DFT results

Formula	Space group	Case	Method	Remark	Result
Al7BN8	Cm, no. 8	W_Al center, ordered alloy, Wyckoff position 4b, coordinated by 4 N at an average distance of 1.90 Å	r2SCAN	this charge state isn't settled	closest tungsten–nitrogen distance, charge state 0 1.99 Å; off-center displacement of W (charge state 0) 0.21 Å; closest tungsten–nitrogen distance, charge state -2 2.12 Å; off-center displacement of W (charge state -2) 0.34 Å
wurtzite GaN	P63mc	interstitial W	DD-RSH-CAM	-	closest tungsten–nitrogen distance, charge state +5 1.77 Å; closest tungsten–nitrogen distance, charge state +4 1.77 Å; closest tungsten–nitrogen distance, charge state +3 2.05 Å; closest tungsten–nitrogen distance, charge state +2 1.96 Å; closest tungsten–nitrogen distance, charge state 0 2.03 Å
InAl7N8	Cm, no. 8	W_i center, ordered phase of the alloy	r2SCAN	-	closest tungsten–nitrogen distance, charge state +6 1.82 Å; closest tungsten–nitrogen distance, charge state +5 1.81 Å; closest tungsten–nitrogen distance, charge state +2 2.12 Å; closest tungsten–nitrogen distance, charge state +1 2.24 Å; closest tungsten–nitrogen distance, charge state 0 1.88 Å
wurtzite InN	-	W_In center	DD-RSH-CAM	-	closest tungsten–nitrogen distance, charge state +3 1.87 Å; off-center displacement of W (charge state +3) 0.01 Å